DFT results

According to optB86b-vdW, cesium indium chloride (CsInCl4) (No. 137) has a calculated energy band gap of 3.6 eV.
According to hybrid DFT (HSE06), potassium copper telluride (KCuTe) (No. 194) has a calculated energy band gap of 1.6 eV.
According to DFT (r2SCAN), lithium niobium sulfide (LiNb2S4) (No. 164) has a calculated energy band gap of 0.0 eV.
At the DD-r2SCANH with spin-orbit coupling level, cesium gallium iodide (CsGaI4) (No. 23) shows a calculated energy band gap of 4.5 eV.